Calculated properties

Ge$_{3}$Si$_{3}$N$_{8}$ (R3) by GGA-PBE → electron band mass 0.35 m_e
LaKO$_{2}$ (R$\bar{3}$m) by PBEsol+D3(BJ) → electron band mass 0.79 m_e
Ti$_{3}$HfO$_{8}$ (C222), at 8 GPa by GFN1-xTB (tight binding) (remark: doubtful) → electron band mass 1.03 m_e
HgMgSeTe (R3m) by GGA-PBE (remark: doubtful: the gap is so narrow that the bands may be inverted) → electron band mass 0.04 m_e
β-AlCuO$_{2}$, (010) biaxial strain, ε = +2% by WC → electron band mass 0.61 m_e
Zn2As2O7 (C2/m), +2.4% biaxial strain in the (010) plane by PBE+D3(BJ) → electron band mass 0.26 m_e
In$_{2}$ClI (Amm2), (001) biaxial strain, ε = +2.4% by DFT-LDA (remark: doubtful: the k-points may have missed a band edge, or a crossing of bands) → electron band mass 0.31 m_e
SnCaSe$_{2}$ (R$\bar{3}$m), (11$\bar{2}$0) biaxial strain, ε = +2.25% by GGA-PBE → electron band mass 0.20 m_e
Mg4Zn4S5Se3 (R3m) by GGA-PBE → electron band mass 0.18 m_e
AlYO$_{3}$ (R32), uniaxially strained by -1.2% along [1$\bar{1}$00] by WC → electron band mass 0.48 m_e
Y$_{2}$O$_{2}$Te (I4/mmm), (001) biaxial strain, ε = -1% by r²SCAN → electron band mass 1.78 m_e
HgZn3S4 (P3m1), +1.5% biaxial strain in the (0001) plane by PW91 → electron band mass 0.12 m_e